TlGaTe₂ (I4/mcm), -1.5% uniaxial deformation along [001] / GGA-PBEsol / theoretical smallest direct gap: 0.201 eV
ordered TlCl₀.₅I₀.₅ (P4/mmm) / HSE06@PBE / theoretical smallest direct gap: 2.285 eV